1. a single Ru adatom on Cu(100): r2SCAN+rVV10 shortest interatomic distance to Cu at the top of the lowest hopping barrier 2.35 Å, z$_{TS}$ − z$_{top}$(clean) for the lowest-barrier hop 1.79 Å, Bader charge at the saddle point of the lowest-barrier hop 0.07 e, adatom spin moment magnitude (Hirshfeld) at the lowest-barrier hopping saddle point 2.60 μ_B